Simulation summary

HgN2 in C2/m by r2SCAN => cell parameter a 3.562 Å, unit-cell parameter b 5.852 Å, c-axis length 7.602 Å, ρ_calc 4.821 g/cm^3, mean nearest-neighbour distance 1.871 Å, lattice parameter β (conventional cell) 96.41 °
Ga2Al3As5 in Cm by HSE06 => cell parameter a 13.31 Å, unit-cell parameter b 4.015 Å, c-axis length 9.829 Å, ρ_calc 4.324 g/cm^3, mean nearest-neighbour distance 2.456 Å, lattice parameter β (conventional cell) 119.5 °
PdPtSe2O6 in P-1 by r²SCAN+rVV10 => cell parameter a 3.958 Å, unit-cell parameter b 5.695 Å, c-axis length 6.615 Å, ρ_calc 6.190 g/cm^3, mean nearest-neighbour distance 1.787 Å, minimum distance from Pd to its nearest neighbors 2.014 Å
LaRuPbSi in P21/m, uniaxial strain ε = +1% along [010] by r2SCAN => cell parameter a 4.543 Å, unit-cell parameter b 4.460 Å, c-axis length 9.088 Å, ρ_calc 8.751 g/cm^3, mean nearest-neighbour distance 2.636 Å, minimum distance from Si to its nearest neighbors 2.374 Å
MoCo5 in Cmmm by r2SCAN => cell parameter a 3.522 Å, unit-cell parameter b 10.93 Å, c-axis length 3.533 Å, ρ_calc 9.536 g/cm^3, mean nearest-neighbour distance 2.465 Å, minimum distance from Mo to its nearest neighbors 2.494 Å
Ti3Co2Si3 in Cmcm, uniaxial strain ε = +2.4% along [010] by r2SCAN => cell parameter a 3.629 Å, unit-cell parameter b 9.854 Å, c-axis length 12.14 Å, ρ_calc 5.291 g/cm^3, mean nearest-neighbour distance 2.357 Å, minimum distance from Co to its nearest neighbors 2.206 Å
Sr2VGeO6 in Fm-3m by r2SCAN => cell parameter a 7.668 Å, ρ_calc 5.817 g/cm^3, mean nearest-neighbour distance 2.063 Å, minimum distance from O to its nearest neighbors 1.896 Å, d_max from O to its first coordination shell 1.938 Å
VSe in Cmcm by PBEsol => cell parameter a 3.786 Å, unit-cell parameter b 5.969 Å, c-axis length 5.947 Å, ρ_calc 6.421 g/cm^3, mean nearest-neighbour distance 2.556 Å, minimum distance from V to its nearest neighbors 2.556 Å